First-principles data

r2SCAN+rVV10 predicts that the reaction Hf-O + HCl → Hf-Cl + H-O of one molecule with one Hf-O bond in amorphous HfSiO4 (at one 1.95 Å bond picked for a low product, with the attacked Hf bonded to 6 O, and the leaving O to 2 Hf at an angle of 107° to the bond, in the product) (remark: a learned potential made the glass; other bonds change too; the molecule splits at another bond first; the attacked bond doesn't fully break) has a net Bader charge of the hafnium atom under attack of 2.60 e, a q_Bader(leaving O) of -1.32 e, an AIM charge on the chlorine atom from the reactant molecule of -0.67 e and a q_Bader(transferred H) of 0.67 e. r2SCAN+rVV10 predicts that the reaction Hf-O + H2 → Hf-H + H-O of one molecule with one Hf-O bond in non-crystalline HfO2 (at one 2 Å bond picked as typical, with the attacked Hf bonded to 5 O, and the leaving O to 4 Hf at angles of 102°, 108° and 123° to the bond, before the molecule comes) (remark: a learned potential made the glass) has a net Bader charge of the hafnium atom under attack of 2.59 e and a q_Bader(leaving O) of -1.33 e.